Simulation summary

[r2SCAN] Au1 Ca2 Cu3 in No. 8: mean distance from the Cu site to its first shell of neighbours = 2.746 Å